First-principles data

MoAu5 [Cmmm] | r2SCAN-L (remark: not the ground state) | D(E) averaged from about 0.2 eV below to about 0.2 eV above EF: 0.538 states/eV per atom | spin polarization near EF: 5.00 % | maximum spin magnetic moment on a single atom: 2.375 μB
W3VC2Si2 [P3m1] | MS0 | D(E) averaged from about 0.2 eV below to about 0.2 eV above EF: 0.523 states/eV per atom
L12 VIr3 | DFT-PBEsol | D(E) averaged from about 0.2 eV below to about 0.2 eV above EF: 0.552 states/eV per atom | average Fermi velocity: 4.756 10⁵ m/s | direction-averaged ωp: 5.563 eV | ρ0λ averaged over transport directions: 10.34 10⁻¹⁶ Ω m²
CdLa2N2 [I4/mmm, No. 139] | DFT (r2SCAN) | D(E) averaged from about 0.2 eV below to about 0.2 eV above EF: 0.291 states/eV per atom | direction-averaged ωp: 2.789 eV | Drude plasma frequency for light polarized in the basal plane: 2.035 eV | intraband plasma frequency ωp (E ∥ c): 3.880 eV | ρ0λ averaged over transport directions: 28.70 10⁻¹⁶ Ω m² | basal-plane ρλ: 46.64 10⁻¹⁶ Ω m²
V2Nb3N5 [P-6m2, No. 187], constrained to the Ta2Nb3N5 lattice | mBEEF | D(E) averaged from about 0.2 eV below to about 0.2 eV above EF: 0.130 states/eV per atom
SrRu2GeAs [I4mm, No. 107], under biaxial strain of +2% in the (001) plane | v2-sregTM | D(E) averaged from about 0.2 eV below to about 0.2 eV above EF: 0.482 states/eV per atom
Hf3Bi [Pm-3n], on the lattice of Nb3Bi | DFT (r2SCAN) | D(E) averaged from about 0.2 eV below to about 0.2 eV above EF: 1.024 states/eV per atom
Ta2VSi2Ge [Cmmm] | DFT-PBEsol | D(E) averaged from about 0.2 eV below to about 0.2 eV above EF: 0.533 states/eV per atom
MnAu2 [I4/mmm, No. 139], constrained to the TiAu2 lattice | HISS | D(E) averaged from about 0.2 eV below to about 0.2 eV above EF: 0.295 states/eV per atom | spin polarization near EF: -22.23 % | maximum spin magnetic moment on a single atom: 4.527 μB; vs measured: unstrained MnAu2 (tetragonal, I4/mmm): ordered moment 3.04 μB (for Mn, 290 K)
BaPtBiO6 [P312, No. 149], -1% axial strain in the [11-20] direction | hybrid DFT (HSE06) (remark: doubtful: the cells may differ in a second way, such as a distortion that only some of them made, so their differences needn't come from the stated change) | D(E) averaged from about 0.2 eV below to about 0.2 eV above EF: 0.269 states/eV per atom | strain energy per atom: -9.255 meV per atom | uniaxial stress (+ tensile, − compressive): 0.282 GPa
Gd3ScO [Pm-3m, No. 221], at 4.5 GPa | HISS (remark: not the ground state) | D(E) averaged from about 0.2 eV below to about 0.2 eV above EF: 0.402 states/eV per atom | spin polarization near EF: 24.61 % | maximum spin magnetic moment on a single atom: 7.248 μB
Y2NiGa [P4/mmm, No. 123] | hybrid DFT (HSE06) | D(E) averaged from about 0.2 eV below to about 0.2 eV above EF: 0.413 states/eV per atom
CoAl4 [I4/mmm, No. 139], shear strain of +2.25% between the [110] and [001] directions | DFT (r2SCAN) | D(E) averaged from about 0.2 eV below to about 0.2 eV above EF: 0.386 states/eV per atom | direction-averaged ωp: 6.460 eV | ρ0λ averaged over transport directions: 9.853 10⁻¹⁶ Ω m² | strain energy per atom: 1.397 meV per atom | shear stress: 1.406 GPa
MoPt2 [Immm], -3% uniaxial strain along [010], other dimensions held | OFR2 | D(E) averaged from about 0.2 eV below to about 0.2 eV above EF: 0.590 states/eV per atom | average Fermi velocity: 5.376 10⁵ m/s | strain energy per atom: 20.12 meV per atom | uniaxial stress (+ tensile, − compressive): -14.65 GPa
TaMo5 [P4/mmm] | rSCAN | D(E) averaged from about 0.2 eV below to about 0.2 eV above EF: 0.535 states/eV per atom
NbZn2Ga [P4/mmm, No. 123], -1.5% axial strain in the [100] direction | DFT-PBEsol | D(E) averaged from about 0.2 eV below to about 0.2 eV above EF: 0.213 states/eV per atom | average Fermi velocity: 7.463 10⁵ m/s | strain energy per atom: 2.141 meV per atom | uniaxial stress (+ tensile, − compressive): -3.053 GPa
Ag2CuAl3 [Cmmm, No. 65], constrained to the Ru2CuAl3 lattice | r2SCAN+rVV10 | D(E) averaged from about 0.2 eV below to about 0.2 eV above EF: 0.253 states/eV per atom
WRu [R3, No. 146], constrained to the WMo lattice | DFT-PBEsol | D(E) averaged from about 0.2 eV below to about 0.2 eV above EF: 0.999 states/eV per atom
Ba2AuCu [R3m, No. 160], +2.4% axial strain along [1-100] at fixed cross-section | r2SCAN+SOC | D(E) averaged from about 0.2 eV below to about 0.2 eV above EF: 0.659 states/eV per atom | average Fermi velocity: 3.467 10⁵ m/s
ScNi4Al [Cmmm, No. 65] | DFT (r2SCAN) | D(E) averaged from about 0.2 eV below to about 0.2 eV above EF: 0.556 states/eV per atom
Ba2SrInN [P4/mmm, No. 123] | MS-PBEl | D(E) averaged from about 0.2 eV below to about 0.2 eV above EF: 1.315 states/eV per atom
Zr3C2 [P-3m1] | vdW-DF3-opt2 | D(E) averaged from about 0.2 eV below to about 0.2 eV above EF: 0.511 states/eV per atom | GH: 61.95 GPa | Young's modulus E in the Hill approximation: 163.1 GPa | second-order elastic constant C11: 320.0 GPa | second-order elastic constant C12: 96.82 GPa | second-order elastic constant C13: 70.32 GPa
SrCuSn3 [I4mm, No. 107] | DFT (LDA) | D(E) averaged from about 0.2 eV below to about 0.2 eV above EF: 0.293 states/eV per atom
V4C3 [C2/m, No. 12] | WC | D(E) averaged from about 0.2 eV below to about 0.2 eV above EF: 0.575 states/eV per atom
IrRu3 [Cmmm, No. 65] | DFT-PBEsol | D(E) averaged from about 0.2 eV below to about 0.2 eV above EF: 0.916 states/eV per atom | average Fermi velocity: 6.591 10⁵ m/s | direction-averaged ωp: 9.738 eV | ρ0λ averaged over transport directions: 4.126 10⁻¹⁶ Ω m²
HfIrCu [Cmcm], +1.6% biaxial strain in the (010) plane | WC | D(E) averaged from about 0.2 eV below to about 0.2 eV above EF: 0.586 states/eV per atom
trigonal barium disilicide, at 2 GPa | OFR2 | D(E) averaged from about 0.2 eV below to about 0.2 eV above EF: 0.327 states/eV per atom
Pt2CuGa [I4/mmm] | r2SCAN+SOC | D(E) averaged from about 0.2 eV below to about 0.2 eV above EF: 0.249 states/eV per atom | average Fermi velocity: 9.457 10⁵ m/s
AuCd-type MoPt | N12 | D(E) averaged from about 0.2 eV below to about 0.2 eV above EF: 0.751 states/eV per atom | average Fermi velocity: 3.640 10⁵ m/s
beta-lithium aluminide [Fd-3m, No. 227], +2.25% (110) biaxial strain, out-of-plane dimension fixed | DFT (r2SCAN) | D(E) averaged from about 0.2 eV below to about 0.2 eV above EF: 0.155 states/eV per atom | average Fermi velocity: 5.439 10⁵ m/s | direction-averaged ωp: 2.637 eV | ρ0λ averaged over transport directions: 42.19 10⁻¹⁶ Ω m² | strain energy per atom: 6.376 meV per atom | mean in-plane stress (negative in compression): 2.713 GPa
YAu2Al3 [P6/mmm, No. 191] | DFT-PBEsol | D(E) averaged from about 0.2 eV below to about 0.2 eV above EF: 0.267 states/eV per atom | GH: 55.59 GPa | Young's modulus E in the Hill approximation: 143.5 GPa | second-order elastic constant C11: 172.1 GPa | second-order elastic constant C12: 71.81 GPa | second-order elastic constant C13: 78.58 GPa
BaY2Se3 [P-3m1, No. 164], constrained to the BaLa2Se3 lattice | DFT (r2SCAN) | D(E) averaged from about 0.2 eV below to about 0.2 eV above EF: 0.493 states/eV per atom